Computed values

When PbCd3Se4 [I-42m] is calculated with DFT-r2SCAN, the average electron effective mass is 0.51 m₀.
We ran DFT-PBEsol on Ni at the Al position (Ni(Al)) in MoAl12 [Im-3] (2.08% Ni doping) and found that its electronic DOS in a window of about ±0.4 eV centered on the Fermi energy is 0.410 states/eV per atom.
We ran DFT-HSE06 on Ni substituting for Hf (4-fold site) in Hf3Ge2 [P4/mbm] (1 in 18) and found that its electronic DOS in a window of about ±0.4 eV centered on the Fermi energy is 0.456 states/eV per atom.
When the (010) facet of Ba2CaWO6 [C2/m] (11.8 Å slab) is calculated with DFT-PBEsol, the electron affinity is 2.41 eV.
When a neutral P vacancy (site 1 of 2) in Ga5AlP2As4 [P3m1] (36-atom cell) is calculated with DFT-r2SCAN, the average outward displacement of the defect's nearest neighbors is -0.176 Å and the max. displacement of host atoms is 0.517 Å.
We ran DFT-r2SCAN on SnSiTe3 [P-31m] (remark: doubtful: it includes the strain energy of another functional's geometry) and found that its E_form is -0.19 eV atom⁻¹.
When RhPdNiAl [F-43m] is calculated with r2SCAN+rVV10, the electronic DOS in a window of about ±0.4 eV centered on the Fermi energy is 0.817 states/eV per atom, the electron spin polarization in an energy window around E_F is -68.80 % and the largest on-site spin moment is 0.839 μ_B.
When V5GaAl2 [I4/mmm] is calculated with DFT-PBEsol (remark: doubtful: the cell is unstable against strain in DFT), the stiffness matrix element C11 is 171.6 GPa, the stiffness matrix element C12 is 207.2 GPa, the stiffness matrix element C13 is 122.4 GPa, the stiffness matrix element C33 is 267.9 GPa and the stiffness matrix element C44 is 97.13 GPa.
When Bi at the Pb position (Bi(Pb)) in La2PbTiO6 [R3] (1-in-4 replacement) is calculated with DFT-HSE06 (remark: doubtful), the computed widest DOS gap near the Fermi level E_F is 1.705 eV.
We ran TM on Pb at the Pt position (Pb(Pt)) (site 2 of 2) in Pt2Cu4Al9 [R3] (1-in-4 replacement) and found that its electronic DOS in a window of about ±0.4 eV centered on the Fermi energy is 0.284 states/eV per atom.
When Ga9TeSe5S3 [P3] (large pair separation) is calculated with rVV10 (remark: doubtful: the reference from which the result counts may be unsound), the defect pairing energy (negative when pairing is favourable) is -0.017 eV.
When P substituting for Al in AgAlTe2 [I-42d] (1 in 8) is calculated with DFT-HSE06, the computed widest DOS gap near the Fermi level E_F is 1.326 eV and the computed occupied-unoccupied gap is 1.326 eV. Measurements on undoped AgAlTe2 (chalcopyrite, I-42d) find a band gap of 2.27 eV (300 K).
When S at the Te position (S(Te)) (next to 3 Sb) in BiSb3Te3 [C2/m] (1-in-18 replacement) is calculated with DFT (LDA) (remark: doubtful: it includes the strain energy of another functional's geometry), the substitution energy is -0.12 eV.
When Ti3VAl2N2 [P3m1] is calculated with DFT-PBEsol (remark: without LO-TO splitting), the maximum zone-center phonon frequency (no LO-TO splitting) is 628 cm^-1.
When ScCd3InO6 [R3m] is calculated with DD-RSH-CAM, the computed widest DOS gap near the Fermi level E_F is 2.629 eV and the computed occupied-unoccupied gap is 2.629 eV.
When the (11-20) facet of beta-USi2 (10.0 Å slab) is calculated with PBEsol+SOC (remark: doubtful), the vacuum work function is 3.88 eV. As measured, USi2 (phase not stated) has a work function of 3 eV (thermionic emission).